First-principles data

## GeS2 (I-42d), +2.4% uniaxial strain along [110]
GLLB-SC results
calculated band gap: 4.27 eV
measured: unstrained GeS2 (amorphous, glass): optical gap = 3.2 eV (approximate)

## monoclinic ordered YHf₀.₇₅Zr₀.₂₅As (C2/m)
HSE06 results
calculated band gap: 0.00 eV